DFT results

Within r2SCAN+rVV10, Sn3WO6 in C2/c is found to have a density of 6.51 g/cm³, an energy above competing phases of 205 meV/atom and a cohesive energy of 5.22 eV/atom.

Mg9V10O24 in P-1 was studied in r2SCAN+U, where its density equals 4.07 g/cm³ and its energy above competing phases equals 87 meV/atom.

Li2Cd3Cl8 in C2/m was studied in r2SCAN+rVV10, where its density equals 3.49 g/cm³, its energy above competing phases equals 19 meV/atom and its cohesive energy equals 2.99 eV/atom.

Mg11Zn24BeO36 in Fmm2 was studied in r2SCANh, where its density equals 4.83 g/cm³ and its energy above competing phases equals 55 meV/atom.

Pt2SnSb2Te in P2_1 was studied in r2SCAN, where its density equals 10.48 g/cm³, its energy above competing phases equals 90 meV/atom, its cohesive energy equals 4.12 eV/atom and its states at Fermi level equals 0.30 per eV per atom.

Within r2SCAN, SmCoSi2 in Cmcm is found to have a density of 6.61 g/cm³, an energy above competing phases of 6 meV/atom and a states at Fermi level of 0.46 per eV per atom.

Sr2TmTaO6 in P2_1/c was studied in r2SCAN, where its density equals 7.46 g/cm³ and its energy above competing phases equals -58 meV/atom.

Ta48Ge16N in P1 (nonmagnetic calculation) was studied in r2SCAN, where its density equals 14.74 g/cm³, its cohesive energy equals 7.23 eV/atom and its states at Fermi level equals 0.565 per eV per atom.